DFT results

According to DFT (r2SCAN), the (210) facet of cubic AlPO₄ (P-43m) (remark: may be polar) has an E_surf of 2.6 J/m². According to r2SCAN+rVV10, the (100) facet of monoclinic CoMnO₃(OH) (Pm) (remark: may be polar) has an E_surf of 1.6 J/m². At the r2SCAN+rVV10 level, the (11-1) facet of monoclinic sodium thallium bromide NaTlBr₄ (P2₁/c) shows an E_surf of 0.2 J/m². According to DFT (r2SCAN), the (103) facet of tetragonal intermetallic LuCo (I4₁/amd) has an E_surf of 1.6 J/m². According to DFT (r2SCAN), the (011) facet of orthorhombic Ta₃BN (Cmcm) has an E_surf of 3.0 J/m². At the DFT (r2SCAN) level, the (10-14) surface of BaBe3O4 (P-62c) shows an E_surf of 1.2 J/m². According to DFT (r2SCAN), the (10-10) surface of Fe3As (P63/mmc) has an E_surf of 1.1 J/m². According to DFT (r2SCAN), the (110) facet of cubic vanadium manganese carbide V₃Mn₃C (Fd-3m) has an E_surf of 2.5 J/m². At the DFT (r2SCAN) level, the (110) surface of HfTi5Cr6Ge6 (P21/m) shows an E_surf of 2.0 J/m². At the DFT (r2SCAN) level, the (111) facet of cubic barium lanthanum protactinium oxide Ba₂LaPaO₆ (Fm-3m) (remark: perhaps lowered by a distortion) shows an E_surf of 0.8 J/m². At the DFT (r2SCAN) level, the (10-11) facet of rhombohedral intermetallic Sm₂Mn₂Co₁₅ (R-3m) shows an E_surf of 1.9 J/m². According to DFT (r2SCAN), the (310) facet of tetragonal tantalum tungsten silicide Ta₂WSi (P4₂/nbc) has an E_surf of 2.9 J/m².